First-principles data

Task: estimate the PBEsol+DMFT result for LaNi2Si in No. 166.
Answer: calculated band gap 0.00 eV

Task: estimate the DFT-HSE06 result for Sr2PtH4 in No. 139.
Answer: calculated band gap 1.39 eV